Computed values

ordered In₀.₇₅Sc₀.₂₅N [Pm] by PBEsol => ΔEf -0.42 eV atom⁻¹
Mg₃Cu₃S₅Se [P3m1] by PBEsol => ΔEf -0.72 eV atom⁻¹
PbAl₂ZrO₆ [I4̄2m] by r2SCAN => ΔEf -2.86 eV atom⁻¹
Ni₂PtPd [I4/mmm] by PET-OMat-S (machine-learned potential) => ΔEf -0.04 eV atom⁻¹
ordered Mg₀.₅Zn₀.₅O [Cm] by PBE (remark: doubtful: it includes the strain energy of another functional's geometry) => ΔEf -2.01 eV atom⁻¹
MnFePt₆ [P4/mmm] by PBE => ΔEf -0.28 eV atom⁻¹
NbWMo₅ [Fmm2] by PET-OMAD-S (machine-learned potential) => ΔEf -0.02 eV atom⁻¹
CoNi3Cu2Sn6 [P-3m1] by SevenNet-l3i5 (machine-learned potential) => ΔEf -0.14 eV atom⁻¹
Nd₂Se₃ (neodymium sesquiselenide) [P3̄m1] by PBEsol => ΔEf -1.72 eV atom⁻¹ [experimental value: Nd2Se3 (I-43d): formation enthalpy -225 kcal/mol (298 K)]
AlB₂N₂P [Cm] by PBEsol => ΔEf -0.68 eV atom⁻¹
PtNiGeSi [Pmc2₁] by SevenNet-0 (machine-learned potential) => ΔEf -0.48 eV atom⁻¹
Fe2SnSi [P-6m2] by r2SCAN (remark: doubtful: it includes the strain energy of another functional's geometry) => ΔEf 0.05 eV atom⁻¹
In5AlP4As2 [P3m1] by LDA (remark: doubtful: it includes the strain energy of another functional's geometry) => ΔEf -0.24 eV atom⁻¹
ReMoO₆ [P42₁2] by rSCAN (remark: doubtful: it includes the strain energy of another functional's geometry) => ΔEf -1.88 eV atom⁻¹
WTaSTe3 [P3m1] by rev-vdW-DF2 => ΔEf -0.32 eV atom⁻¹
KScRu₂O₆ [Amm2] by r2SCAN (remark: doubtful: it includes the strain energy of another functional's geometry) => ΔEf -1.75 eV atom⁻¹
InAlZnO₄ [R3m] by TPSS (remark: doubtful: it includes the strain energy of another functional's geometry) => ΔEf -2.08 eV atom⁻¹
In2YAlN4 [I-42m] by PBE => ΔEf -0.62 eV atom⁻¹
VSnSe₄, 2D form by PBEsol => ΔEf -0.43 eV atom⁻¹
ordered ZnS₀.₇₅Te₀.₂₅ [Cm] by PET-MAD-S 1.6 (machine-learned potential) => ΔEf -0.85 eV atom⁻¹
Ag₂ZnSiO₄ [P3̄m1] by PBE+D3(BJ) => ΔEf -1.00 eV atom⁻¹
PbAl₂SnO₆ [R32] by PBEsol (remark: doubtful: it includes the strain energy of another functional's geometry) => ΔEf -2.11 eV atom⁻¹
Ag₃Bi₂ [P3̄m1] by PET-OMAD-S (machine-learned potential) => ΔEf 0.10 eV atom⁻¹
LiAuSb [P4/nmm] by MACE-MPA-0 (machine-learned potential) => ΔEf -0.22 eV atom⁻¹